[DFT-PBEsol] V5GaB2 [I4/mcm], neutral H interstitial, 32-atom cell: near-Fermi-level density of states (DOS, window half-width ≈ 0.4 eV) = 0.569 states/eV per atom
[PBEsol+D3(BJ)] BiCaCu(010) surface [Pnma, no. 62], 11.5 Å film (remark: doubtful: the gap is so narrow that the bands may be crossed or inverted): calculated minimum direct energy gap = 0.147 eV
[PBEsol+DMFT] Cr5MoP4Zr [Amm2, no. 38]: maximum PM-phase persistent d-shell moment = 0.839 μB, largest equal-time local magnetic moment of any d shell = 2.123 μB, quasiparticle mass enhancement factor m*/m_b = 1.601
[DFT-r2SCAN] S8Sn3Ta [P2/m, no. 10], S-site Cl (site 1 of 4), 1 in 16 (remark: doubtful: it includes the strain energy of another functional's geometry): ΔE_sub = -0.17 eV
[DFT (LDA)] Ga3NPSb(010) surface [Cm, no. 8], 3.7 Å film: CBM depth below vacuum = 3.71 eV
[DFT-HSE06] ordered Hf0.5Ti0.5Ni(010) surface [P2_1/m, no. 11], 7.9 Å film: near-Fermi-level density of states (DOS, window half-width ≈ 0.2 eV) = 0.557 states/eV per atom
[HSEsol] Au6Bi5In [R32, no. 155]: calculated energy band gap = 0.00 eV
[DFT-PBEsol] HfNbTa [P4/nmm, no. 129]: near-Fermi-level density of states (DOS, window half-width ≈ 0.4 eV) = 1.422 states/eV per atom